{"compound": "ScRh/CdSe(0001)", "method": "r2SCAN with HSE06 band edges", "remark": "this method failed its lab check", "n-type Schottky barrier height [eV]": -0.57, "p-type Schottky barrier height [eV]": 1.99}
{"compound": "Ti3AlC(111) [Pm-3m]/Cr2O3(0001) [R-3c] stack", "method": "r2SCAN+rVV10 with HSE06 band edges", "remark": "this method failed a lab check: a barrier's change between two metals on one substrate", "n-type Schottky barrier height [eV]": 1.28, "p-type Schottky barrier height [eV]": 3.26}